Computed values

At the r²SCAN level, Zr at the vanadium position in VW (Pm$\bar{3}$m) (1/16 substitution) shows a substitution energy of 1.6 eV.
At the r²SCAN+rVV10 level, Si at the Ge position in GeSb$_{4}$Se$_{4}$ (P$\bar{3}$m1) (1/4 substitution) (remark: doubtful) shows a lattice constant c of 16.97 Å.
According to r²SCAN+D3(BJ)-ATM, CaPt$_{2}$GaSi(100) surface (P4/nmm) (8.3 Å slab) has a surface energy of 1.3 J/m².
According to HSE, Cd at the Ca position (12-fold site) in Ca$_{3}$Pd$_{9}$B$_{2}$Ge (P$\bar{3}$) (1/9 substitution) has a substitution energy of 1.0 eV.